Crystal  Case  Functional  Remark  Result
otherwise H-passivated Si(110) surface  reaction Ge2H5* → GeH* + GeH4(g) (elimination from an adsorbed fragment; the group's GeH3 leaves with one of its own H atoms) at two bonded surface atoms (Ge-Ge2H5 and Ge-H), 1.25 nm² supercell  r2SCAN+rVV10  -  zero-point correction to the reaction energy (to the separated products) -0.07 eV
hydroxylated monoclinic-phase HfO2 (-111), OH site density 2.3 per nm² terminal plus 2.3 per nm² bridging  reaction O-H* + MoCl5 → O-MoCl4* + HCl (first ligand exchange), 1.31 nm² supercell  r2SCAN+rVV10  other bonds change too  zero-point correction to the reaction energy (from the separated reactants to the separated products) -0.13 eV
otherwise H-saturated Si(001)(2×1) containing rebonded SB steps  reaction SbH3(g) → SbH2* + H* (dissociative adsorption) at two neighbouring rebonded atoms at a step's foot (bare Si and bare Si), 4.73 nm² supercell  r2SCAN+rVV10  -  zero-point correction to the reaction energy (from the separated reactants to the product) 0.08 eV
amorphous SiO2 with 4.1 Si-CH3 per nm²  etch step (*O)3Si(CH3) + H2O(g) → (*O)2Si(CH3)(OH) + *OH (H2O breaking the Si-O back bond), at the Si that starts bonded to O at 1.62, O at 1.64, O at 1.67 and C at 1.85 Å, whose 1.62 Å bond breaks, 1.45 nm² cell  r2SCAN+rVV10  may include the release of crowding strain; one patch of a glass that a learned potential made; one site of one small amorphous model  zero-point correction to the reaction energy (from the separated reactants to the product) 0.09 eV
amorphous Si3N4 with 4.3 NH2 and 4.3 NH per nm²  etch step (*N)3SiF + H2O(g) → (*N)2SiF(OH) + *NH (H2O breaking the Si-N back bond), bonded neighbors of one Si in the initial state: F (1.59 Å), N (1.73 Å), N (1.76 Å), N (1.78 Å), lateral cell area 1.16 nm²  r2SCAN+rVV10  its edge-sharing tetrahedra may be unusually reactive; one patch of a glass that a learned potential made; one site of one small amorphous model; the surface is metastable, as it has a lower form  zero-point correction to the reaction energy (from the separated reactants to the product) 0.12 eV
bare anatase TiO2(001)  etch step *Ti + *OH + HF(g) → *Ti-F + H2O(g) (HF turning OH into H2O; once the site has reacted with 1 HF), 1.28 nm² cell  r2SCAN+rVV10  -  zero-point correction to the reaction energy (from the separated reactants to the separated products) 0.01 eV